DFT results

a free-standing (010) film of 6 cation layers cut from antipolar orthorhombic (Pbca) HfO2, indexed on a 10.0 × 5.2 × 5.0 Å cell, at -1.5% biaxial strain, bare
functional: r²SCAN+rVV10
remark: not checked against measurements; the k-mesh can miss a band edge
bulk-referenced electron affinity (average of the two surfaces): 3.51 eV

NO adsorbed on a bare anatase TiO₂(101) slab, molecular adsorption, coverage 0.86 nm⁻²
functional: r²SCAN+rVV10
minimum N-Ti distance between adsorbate N and surface Ti: 2.46 Å
largest Δr(N–O) upon adsorption: -0.007 Å

gaseous SiCl(NCO), name: chloro(isocyanato)silicon
functional: ωB97M-V//ωB97X-D3(BJ)
Si 3p component of the MO hosting the attached electron after geometry relaxation of the anion: 84 %
Cl 3p component of the MO hosting the attached electron after geometry relaxation of the anion: 6 %
r_rms (added-electron orbital, anion at its optimized geometry): 2.1 Å

two-atom system of uncharged Li and Pb in free space, zero of energy at infinitely separated atoms, lowest electronic state obtained
functional: scalar-relativistic Hartree-Fock
remark: not checked against measurements; lacks spin-orbit coupling, which matters here
potential energy of interaction with the atoms 1.3 Å apart: 14.36 eV
potential energy of interaction with the atoms 1.4 Å apart: 10.12 eV
potential energy of interaction with the atoms 1.5 Å apart: 7.074 eV
potential energy of interaction with the atoms 1.6 Å apart: 4.826 eV
potential energy of interaction with the atoms 1.8 Å apart: 1.922 eV
potential energy of interaction with the atoms 2 Å apart: 0.351 eV

Ca:ZrO₂ in the antipolar Pbca phase, 9.38 cation% Ca, with compensating V_O on 4.69% of O sites, fully relaxed Zr₂₉Ca₃O₆₁ supercell, one special quasi-random structure
functional: DFT-PBEsol
remark: not checked against measurements; the polar phase is strongly distorted
total energy difference with respect to the polar Pca2_1 polymorph: -22.1 meV per formula unit

gas-phase reaction GeEt4 → GeHEt3 + C2H4
functional: transition-state theory on ωB97M(2)//PBE0-D3(BJ)
remark: not checked against measurements
lg(k∞/s⁻¹) at T = 200 °C: -28.4
lg(k∞/s⁻¹) at T = 300 °C: -20.9
lg(k∞/s⁻¹) at T = 400 °C: -15.6

the reaction CH3CCHC* → CH2CCHC* + H* on Co/Si-terminated CoSi(100)
functional: r²SCAN+rVV10//rev-vdW-DF2
remark: the same calculation in rev-vdW-DF2 missed its lab check; the slab's lower magnetic state isn't used
Ea from the adsorbed reactant: 0.79 eV

Al₃Nb [I4/mmm, No. 139], Mg_Al defect, Al on 4d in the ideal crystal, tetragonal D0_22 polymorph
functional: r²SCAN + defect scattering theory
remark: not checked against measurements; only the initial slope, as a whole at.% may add far less; may not be converged with the cell's size
orientationally averaged specific residual resistivity (dilute limit): 19.0 μΩ cm per at.%
Δρ0,a/c in the dilute limit: 13.6 μΩ cm per at.%
out-of-plane (c-axis) residual resistivity per at.%, dilute limit: 29.8 μΩ cm per at.%

Si-O bond-breaking step in wet etching of low-k SiCOH (modeled by the Si(OSiH₃)₂(CH₃)-OSiH₃ cluster) by aqueous OH⁻, extra explicit waters: 3, etchant: 1 M, mechanism: associative
functional: DLPNO-CCSD(T)/CBS//B3LYP-D4 plus ωB97M-V/SMD solvation
remark: this method missed its lab check; the change with temperature is unreliable
log10 of the Eyring rate constant per bond (s⁻¹) at 80 °C and 1 M etchant: 1.6

first intermediate in the aqueous cleavage of the Ge-O bond of Ge(OH)3-OGe(OH)3 (a cluster model of GeO2) by two HF, 3 further explicit waters, etchant at 1 mol/L, its parts already together, associative path; at this point: adduct
functional: B3LYP-D4/C-PCM
length of the Ge–O bond to the leaving group: 1.886 Å
length of the new Ge-F bond: 1.861 Å
angle subtended at the central atom by the added group and the leaving group: 178 °

gas-phase formation of Pt(HCOO)Cl(CO)₂ and HCl from PtCl₂(CO)₂ and HCOOH by protonolysis
functional: transition-state theory with Eckart tunneling on PBE0-D3(BJ)//ωB97X-D3(BJ)
remark: the same calculation in ωB97M-V missed its lab check on rates
base-10 logarithm of the limiting high-pressure rate constant k∞ in cm³ molecule⁻¹ s⁻¹ at 100 °C: -20.4
base-10 logarithm of the limiting high-pressure rate constant k∞ in cm³ molecule⁻¹ s⁻¹ at 200 °C: -19.3
base-10 logarithm of the limiting high-pressure rate constant k∞ in cm³ molecule⁻¹ s⁻¹ at 300 °C: -18.5
base-10 logarithm of the limiting high-pressure rate constant k∞ in cm³ molecule⁻¹ s⁻¹ at 400 °C: -17.9

AlN:B (layered hexagonal, planarity enforced, 8.33% of cation sites, adjacent (0001) planes filled sequentially), Al₄₄B₄N₄₈ supercell, zero stress
functional: DFT (LDA)
remark: not checked against measurements
energy above the wurtzite phase: 256.8 meV per formula unit